- orthorhombic Sn2InFe3 in No. 65: DFT-PBEsol (remark: not the ground state) single-crystal elastic constant C13 52.47 GPa, single-crystal elastic constant C33 237.8 GPa, single-crystal elastic constant C44 60.25 GPa, largest atomic spin magnetic moment 1.836 μ_B, isotropic Poisson ratio (VRH) 0.261, speed of sound (longitudinal, polycrystalline) 5.023 km/s
- NaSrRhF6 in P312: DFT-PBEsol single-crystal elastic constant C13 48.65 GPa, single-crystal elastic constant C33 68.51 GPa, single-crystal elastic constant C44 35.01 GPa, isotropic Poisson ratio (VRH) 0.338